{"formula": "near-interface V_Si in the HfO2/SiO2/Si(110) gate stack", "case": "2.7 Å into the Si from interface 4, the lower (110) face of Si against SiO2, at a site bonded to 4 Si", "xc": "TASK", "remark": "one site in one model; shallow levels aren't counted; a nearby site is lower; a lower state of another sort isn't counted", "stable charge state at the Si VBM [e]": 0.00, "stable charge state at the Si CBM [e]": -1}
{"formula": "Pt on Si's site with added H near the interface of Si3N4 on Si(001)", "case": "3.9 Å into the Si from interface 1", "xc": "r2SCAN", "remark": "one site in one model; shallow levels aren't counted", "stable charge state at the Si VBM [e]": 1, "stable charge state at the Si CBM [e]": -1}
{"formula": "interstitial H near the Si2N2O/Si(001) interface", "case": "1.3 Å into the Si from interface 2, bonded to 2 Si at charge +1, bonded to 1 Si at charge -1", "xc": "HSE06", "remark": "one site in one model; shallow levels aren't counted", "stable charge state at the Si VBM [e]": 1, "stable charge state at the Si CBM [e]": -1}
{"formula": "O vacancy with added N near the interface of SiO2 on the (001) surface of Si (model 3)", "case": "1.8 Å into the amorphous SiO2 from interface 1", "xc": "HISS", "remark": "one site in one model; shallow levels aren't counted; includes a wider rearrangement of the stack; the defect moves or rebonds away from this site; its depth differs with its charge", "stable charge state at the Si VBM [e]": 1, "stable charge state at the Si CBM [e]": 0.00}